Calculated properties

Calculations on Au3PS3 (R3c) with PET-MAD-S 1.6 (machine-learned potential) yield an atomic volume of 21.9 Å^3/atom.